Calculated properties

crystal; symmetry; system; functional; remark; result
1,3-dimethylimidazol-2-ylidene adsorbed on Ru(0001), with a full layer of H in fcc hollows; -; coverage 0.99 per nm², intact; r2SCAN+rVV10; at best metastable, as a reacted form is lower in r2SCAN+rVV10; "distortion energy of the surface on adsorption 1.62 eV; adsorbate strain energy (distortion/interaction analysis) 0.21 eV; ΔE_int of the deformed adsorbate and slab -3.03 eV; change in nonlocal dispersion energy on adsorption -0.48 eV"
the reaction H2O* + F* → HF* + OH* on Mo(321); -; -; r2SCAN+rVV10//rev-vdW-DF2; the same calculation in rev-vdW-DF2 missed its lab check; Ea relative to separately adsorbed reactants 0.65 eV
bare Co(0001) slab; -; "surface Co atom (bonded to 9 Co, and to S of the adsorbate; level with the adsorbate-free surface's top heavy atom) beside reacted MeSO3H (split into CH3O2S (on Co) and OH (on Co)), at a coverage of 1.19/nm²"; PBEsol ΔSCF on r2SCAN+rVV10 geometries; "its lab check passed, but had no case like this; its calibration, in a metal, may not carry over; other products may be lower; about the mean of a spin-split line"; BE(Co 2p3/2) relative to the Fermi edge with single-line experimental calibration 778.28 eV
elementary step Al(C₂H₅)₃* + TiI₄* → Al(C₂H₅)₃I* + TiI₃* on the Al-terminated (110) surface of γ-TiAl; -; -; optB88-vdW//rev-vdW-DF2; "the same calculation in rev-vdW-DF2 missed its lab check; an adsorbed state has a lower form, perhaps behind a barrier; a lower minimum lies just before the saddle; only an estimate, as no saddle converged; the top lies below the separated reactants or products"; Ea relative to separately adsorbed reactants -0.69 eV
amorphous In-Ga-Zn oxide (In:Ga:Zn = 1:4:1); -; "O atom (bonded to 1 In and 2 Ga; 3.40 Å from the defect) at interstitial H (charge -1; as a hydroxyl; nearest metals Ga at 2.4 Å, Ga at 2.5 Å, In at 2.6 Å, Ga at 2.7 Å and In at 2.9 Å)"; DFT (r2SCAN); "not checked against measurements; a learned potential made the glass; metals trap two of the electrons, and in HSE06 such forms are almost never as stable as charge +1; includes a lasting rearrangement of the glass; without the cell's charged background, about 0.2 eV higher per unit of positive charge; with the core hole its sign may differ"; "initial-state O 1s core-level binding energy shift relative to the O average in the defect-free film 0.22 eV; defect-induced initial-state shift in the O 1s binding energy of the same atom -0.04 eV"
dissociative attachment process e + MoO₂Br → O⁻ + MoOBr in the gas phase; -; -; r2SCAN-D4//ωB97X-D3(BJ); not checked against measurements; thermochemical threshold at 0 K 4.98 eV
polar Pca2₁ HfO₂ with cation-site fractions of 6.25% Al and 6.25% Ta; -; relaxed lattice parameters and positions (zero stress), one Hf₂₈Al₂Ta₂O₆₄ SQS, no configurational averaging; r2SCAN+rVV10; not checked against measurements; "lattice constant a 5.233 Å; b-axis lattice constant 4.979 Å; unit-cell edge c 5.021 Å"
monoclinic HfO₂; P2₁/c; Hᵢ-Oᵢ, charge 0, spin 1/2, about C1 symmetry, nucleus: O with 1 H at 0.97 Å and 3 Hf at 2.26 to 2.38 Å, part of the defect, 2.02 Å from the atom with the most spin; hybrid DFT (HSE06); this charge is never the stable one; integrated p spin density inside the atomic PAW sphere 0.219 electrons